Calculated properties

1. barium nickel molybdenum selenide (Ba2NiMoSe6) (space group #225): WC DOS within ~0.2 eV of EF 0.822 states/eV per atom, spin polarisation of the electronic states near the Fermi level 19.45 %
2. Cs2HgInBr6 (space group P4/mmm): PBE+D3(BJ) (remark: doubtful) DOS within ~0.2 eV of EF 0.107 states/eV per atom
3. tantalum tin platinum sulfide (TaSnPtS6) (space group #156), at 3 GPa: vdW-DF-cx DOS within ~0.2 eV of EF 0.232 states/eV per atom
4. zirconium indium boride (Zr2InB) (space group #194), +1.5% shear strain between [11-20] and [1-100]: r2SCAN meta-GGA DOS within ~0.2 eV of EF 0.572 states/eV per atom, strain energy 0.948 meV atom⁻¹, shearing stress (τ) 1.023 GPa
5. fcc Ir (space group #225): DFT (PBEsol) DOS within ~0.2 eV of EF 0.898 states/eV per atom, average Fermi velocity 8.019 10⁵ m/s, m.p. 2627 K; vs measured: melting point 2727 K (fcc)
6. NiAs-type NiBi (space group P63/mmc), -2% uniaxial strain along [0001]: DFT (PBEsol) DOS within ~0.2 eV of EF 0.629 states/eV per atom, average Fermi velocity 6.367 10⁵ m/s, strain energy 2.332 meV atom⁻¹, σ_uniaxial (tensile > 0) -2.142 GPa
7. zirconium sulfide (ZrS) (space group #194): GFN1-xTB (tight binding) (remark: doubtful: it relaxed to a cell whose proportions differ from the given one's by over 8%) DOS within ~0.2 eV of EF 3.645 states/eV per atom, average Fermi velocity 0.772 10⁵ m/s
8. platinum palladium silicide (PtPdSi2) (space group #31), +1.6% biaxial strain in the (100) plane: SCAN DOS within ~0.2 eV of EF 0.237 states/eV per atom